{"formula": "Ba3(AsO4)2", "sg": "R-3m", "xc": "r²SCAN", "density [g/cm³]": 5.57, "energy above competing phases [meV/atom]": -171, "cohesive energy [eV/atom]": 5.18, "measured": "density = 5.6 g/cm³ (trigonal)"}
{"formula": "Cu3TiTe3I", "sg": "R3m", "case": "temperature: 300, bands: hse06, carriers: electrons, doping: 19", "xc": "strained cells' levels (r2SCAN, without spin-orbit coupling)", "electrons' deformation potential [eV]": 0.9}
{"formula": "TlBF4", "sg": "Pnma", "xc": "HSE", "computed least direct gap [eV]": 6.85, "computed band gap with spin-orbit coupling [eV]": 6.49}
{"formula": "MgAu2O4", "sg": "P21/c", "xc": "r²SCAN", "volume [Å³/atom]": 12.2}
{"formula": "(20-21)-oriented TlIn2I3 surface", "sg": "P-3m1", "xc": "r2SCAN+rVV10", "surface energy [J/m2]": 0.24}
{"formula": "LiCa3Al6O12", "sg": "Cmm2", "xc": "r²SCAN", "net magnetic moment [μB/atom]": 0.00}
{"formula": "KLuMg4S6", "sg": "R-3m", "xc": "HSE", "computed band gap [eV]": 3.82}
{"formula": "Zn4Si8O17(BO3)2", "sg": "P1", "xc": "r²SCAN", "bulk modulus [GPa]": 30}
{"formula": "CrTe", "sg": "P63/mmc", "xc": "r²SCAN", "volume [Å³/atom]": 23.7}
{"formula": "LiBaSb", "sg": "P63/mmc", "xc": "Meep, on r2SCAN with the gap of HSE06", "wire-grid extinction ratio at 365 nm [dB]": 18.2, "wire-grid transmittance at 365 nm [%]": 67}
{"formula": "MoTeCl3O2F3", "sg": "Cm", "xc": "r2SCAN+rVV10", "density [g/cm³]": 3.79, "energy above competing phases [meV/atom]": 41, "cohesive energy [eV/atom]": 3.85}
{"formula": "Ba3Bi2", "sg": "Pnma", "xc": "r2SCAN+rVV10", "shear modulus [GPa]": 13, "Young's modulus [GPa]": 34}
{"formula": "Hf2V3Si", "sg": "P63/mmc", "case": "start: r²SCAN", "xc": "G0W0 from r2SCAN", "lifetime of electrons at 2 eV by G0W0 [fs]": 5.3, "inelastic mean free path of electrons at 2 eV by G0W0 [nm]": 0.7, "lifetime of holes at 2 eV by G0W0 [fs]": 2.3, "inelastic mean free path of holes at 2 eV by G0W0 [nm]": 0.5, "inelastic mean free path of electrons at 5 eV by G0W0 [nm]": 0.2}
{"formula": "InSBr", "sg": "Pbca", "xc": "HSE", "computed band gap [eV]": 3.24}
{"formula": "Pd2AuBe3", "sg": "P-3m1", "xc": "r²SCAN", "shear modulus [GPa]": 49, "Young's modulus [GPa]": 135}
{"formula": "Ta2Nb4PtAl", "sg": "Pmmm", "xc": "r²SCAN", "computed band gap [eV]": 0.00}